- GeSi9 (space group I-4), neutral Ge-on-Si antisite (site 2 of 3), 40-atom cell: PBEsol mean radial shift ⟨Δr⟩ of the defect's first neighbours (negative if inward) 0.040 Å, maximum host-atom displacement 0.040 Å
- AlSc₃YN₅ (space group No. 160), neutral Va_{N} center (site 5 of 5), 30-atom cell: r2SCAN mean radial shift ⟨Δr⟩ of the defect's first neighbours (negative if inward) 0.097 Å, maximum host-atom displacement 0.103 Å
- SnGe₂N₄ (space group No. 11), neutral Va_{Sn} center, 28-atom cell: r2SCAN mean radial shift ⟨Δr⟩ of the defect's first neighbours (negative if inward) 0.016 Å, maximum host-atom displacement 0.416 Å
- Ba3P4 (space group Cc), neutral Ba vacancy (site 2 of 2), 28-atom cell: r2SCAN mean radial shift ⟨Δr⟩ of the defect's first neighbours (negative if inward) 0.028 Å, maximum host-atom displacement 0.246 Å